Computed values

With AM05, we obtain for potassium zinc trifluoride fluoroperovskite (-0.8% uniaxial strain along [001]) a calculated band-gap energy of 3.62 eV.

With GGA-PBEsol, we obtain for SrMgHfZrO6 (space group Pmm2, orthorhombic) (2 GPa) a calculated band-gap energy of 2.85 eV.

Calculations on Ta$_2$Cr$_2$CN$_3$ (space group C2/m) with GGA-PBE yield a calculated band-gap energy of 0.00 eV.

Calculations on Tl$_2$Al$_2$SSe$_3$ (space group P3m1) (-2.4% uniaxial strain along [1-100]) with PBE+D3(BJ) yield a calculated band-gap energy of 0.65 eV.

Calculations on PdPtGaAl (space group P4mm) with GGA-PBE yield a calculated band-gap energy of 0.00 eV.

With HSE, we obtain for NaBiF2Br2 (space group P4mm) ((001) in-plane biaxial strain of +1%) a calculated band-gap energy of 2.53 eV.

With HSE06@PBE, we obtain for Zn$_2$GaAl$_3$O$_8$ (space group Cm) (+1.5% biaxial strain in the (001) plane) a calculated band-gap energy of 3.89 eV.

Calculations on Mg$_2$Zn$_2$S$_3$Se (space group P3m1) with GLLB-SC yield a calculated band-gap energy of 3.32 eV.

With r²SCAN, we obtain for ZnGeO3 (space group Pnma) a calculated band-gap energy of 2.67 eV.

Calculations on WCrSe$_4$ (space group P$\bar{6}$m2) with GW (G0W0 from PBE) yield a calculated band-gap energy of 0.94 eV.

Calculations on HfGeSiO$_6$ (space group P2) with GGA-PBEsol yield a calculated band-gap energy of 4.45 eV.

With PBE+SOC, we obtain for a 2D sheet of TiSSe (on the lattice of SnSSe) a calculated band-gap energy of 0.24 eV.

Calculations on VPtTe4 (space group P2/m) (+2.4% biaxial strain in the (001) plane, other dimensions held) with GGA-PBEsol yield a calculated band-gap energy of 0.00 eV.

Calculations on ordered Sn$_{0.5}$Si$_{0.5}$O$_2$ (space group P2$_1$/c) (+2% uniaxial strain along [100], other dimensions held) with HSE06@PBE yield a calculated band-gap energy of 3.72 eV.

Calculations on strontium titanium trioxide (SrTiO$_3$) (space group R3m) with GLLB-SC yield a calculated band-gap energy of 4.17 eV. In the lab, SrTiO3 (Pm-3m) shows a band gap of 3.2 eV (298 K).

Calculations on NbSiC$_2$ (space group P6$_3$mc) (at 10 GPa) with r²SCAN yield a calculated band-gap energy of 0.00 eV.